Calculated properties

At the r2SCAN+rVV10, averaged at 300 K level, the calcium aluminum phosphide CaAl₂P₂ (space group R3̄m) shows an average hole effective mass of 0.26 m_e. At the r2SCAN, averaged at 300 K level, hexagonal InGaO3 (space group P63/mmc) shows an average hole effective mass of 2.61 m_e. According to r2SCAN+rVV10, averaged at 300 K, Y₄C₂SeI₂ (space group P3̄m1) has an average hole effective mass of 0.649 m_e. At the r2SCAN+rVV10, averaged at 300 K level, the sodium chromium arsenide Na₂CrAs (space group Cmcm) shows an average hole effective mass of 0.98 m_e.